DFT results

Formula & System & Theory & Remark & Bader charge of Mo (ground state) [e] & Bader charge of Mo (with the core hole, counting its charge) [e] \\
\hline
clean Mo(110) & surface Mo atom (bonded to 10 Mo, and to 2 C of the adsorbate; level with the adsorbate-free surface's top heavy atom) beside the adsorbed product of the step W(CO)6 → W(CO)5* + CO*, coverage 0.89 per nm² & r²SCAN on r²SCAN+rVV10 geometries & the product may have lower forms & 0.37 & -0.10 \\